## Ta/N co-substituted polar orthorhombic Hf0.5Zr0.5O2, Ta at 3.12% of the cation sublattice and N at 1.56% of the anion sublattice, zero stress, single Zr16Hf15TaO63N SQS, homogeneous polarization switching via the tetragonal phase
r²SCAN results
remark: not checked against measurements
switching barrier: 59.4 meV per formula unit
energy of the reversed state relative to the start, with the dopants left in place: -0.1 meV per formula unit
spontaneous polarization (half the charge switched along c): 51.7 μC/cm²

## wurtzite polymorph of Al0.83Sc0.17N with 4.17 vacancies per 100 cation sites charge-balanced by 4.17 vacancies per 100 N sites, 0 GPa, one Al38Sc8N46 quasirandom supercell, lowest of the unconstrained ferroelectric switching paths found, 48 formula units
r²SCAN results
remark: not checked against measurements
switching barrier: 47.2 meV per formula unit

## polar orthorhombic (Pca21) ZrO2 with Sc on 6.25% of the cation sites and compensating vacancies on 1.56% of the O sites, (111) film, -2% biaxial strain, Zr30Sc2O63 SQS cell, homogeneous polarization switching via Pbcm with O crossing the cation planes
LDA results
remark: not checked against measurements
switching barrier: 120.6 meV per formula unit
energy of the reversed state relative to the start, with the dopants left in place: 6.5 meV per formula unit
spontaneous polarization (half the charge switched along c): 66.4 μC/cm²

## cerium-doped ZrO2 in the polar Pca2_1 phase, Ce on 6.25% of cation sites, (111) thin film, in-plane biaxial strain -1%, one Zr30Ce2O64 quasirandom supercell, homogeneous ferroelectric switching along the polar/spacer layer-exchange path
HSE06 on r2SCAN+rVV10 geometries results
remark: not checked against measurements
switching barrier: 28.3 meV per formula unit

## wurtzite AlN alloyed with Er at 50% of the cation sites, σ = 0, Al24Er24N48 SQS (one configuration), homogeneous P reversal, wurtzite → h-BN-like → inverted wurtzite
LDA results
remark: not checked against measurements
switching barrier: 106.6 meV per formula unit
energy of the reversed state relative to the start, with the dopants left in place: 6.1 meV per formula unit
spontaneous polarization (half the charge switched along c): 86.1 μC/cm²

## polar orthorhombic (Pca21) Hf0.5Zr0.5O2 with Y on 6.25% of the cation sites and compensating vacancies on 1.56% of the O sites, (111) film, -3% biaxial strain, Hf15Zr15Y2O63 SQS cell, homogeneous polarization switching via the tetragonal phase
LDA results
remark: not checked against measurements
switching barrier: 30.4 meV per formula unit
energy of the reversed state relative to the start, with the dopants left in place: 18.3 meV per formula unit
spontaneous polarization (half the charge switched along c): 53.7 μC/cm²

## wurtzite AlN alloyed with In at 33.3% of the cation sites, (0001) film, +2% biaxial strain, Al32In16N48 SQS cell, homogeneous polarization switching via the h-BN-like structure
HSE06 on r2SCAN+rVV10 geometries results
remark: not checked against measurements
switching barrier: 393.2 meV per formula unit

## polar orthorhombic (Pca21) Hf0.5Zr0.5O2 with Al on 6.25% of the cation sites and compensating vacancies on 1.56% of the O sites, (001)-oriented film at +2% biaxial strain, single Hf15Zr15Al2O63 special quasirandom structure, lowest unconstrained polarization-switching path found for 32 formula units
PBEsol results
remark: not checked against measurements; the path passes a structure below both polar states; its saddle is one of uniform reversal
switching barrier: 27.7 meV per formula unit

## polar orthorhombic (Pca21) Hf0.5Zr0.5O2 with Sc on 6.25% of the cation sites and compensating vacancies on 1.56% of the O sites, (111) film at 0% biaxial strain, one quasi-random Hf15Zr15Sc2O63 cell, uniform polarization reversal with oxygen crossing the cation planes, through Pbcm
r2SCAN+rVV10 results
remark: not checked against measurements
switching barrier: 151.4 meV per formula unit
energy of the reversed state relative to the start, with the dopants left in place: 2.6 meV per formula unit
spontaneous polarization (half the charge switched along c): 66.8 μC/cm²
spontaneous polarization (normal to the film): 38.9 μC/cm²

## polar orthorhombic (space group No. 29) ZrO2 co-substituted with La (6.25% of cation sites) and Ge (3.12% of cation sites) plus compensating O-site vacancies (1.56% of O sites), at zero stress, one Zr29La2GeO63 SQS realization, spatially uniform switching, roles of polar and spacer layers exchanged
r²SCAN results
remark: not checked against measurements; includes an atom's hop to another site
switching barrier: 24.3 meV per formula unit
energy of the reversed state relative to the start, with the dopants left in place: 18.2 meV per formula unit
spontaneous polarization (half the charge switched along c): 39.5 μC/cm²

## polar orthorhombic (space group No. 29) HfO2 co-substituted with La (6.25% of cation sites) and Sc (6.25% of cation sites) plus compensating O-site vacancies (3.12% of O sites), zero stress, single Hf28La2Sc2O62 SQS, homogeneous polarization switching via the tetragonal phase
LDA results
remark: not checked against measurements; the tetragonal structure is no minimum here, so the path may pass by others
switching barrier: 62.4 meV per formula unit
energy of the reversed state relative to the start, with the dopants left in place: 40.0 meV per formula unit
spontaneous polarization (half the charge switched along c): 46.9 μC/cm²

## Sc/F co-substituted polar orthorhombic HfO2, Sc at 6.25% of the cation sublattice and F at 3.12% of the anion sublattice, 0 GPa, one Hf30Sc2O62F2 quasirandom supercell, spatially uniform +P to −P switching, cross-plane oxygen motion through Pbcm
r²SCAN results
remark: not checked against measurements
switching barrier: 170.4 meV per formula unit
energy of the reversed state relative to the start, with the dopants left in place: 0.0 meV per formula unit
spontaneous polarization (half the charge switched along c): 67.5 μC/cm²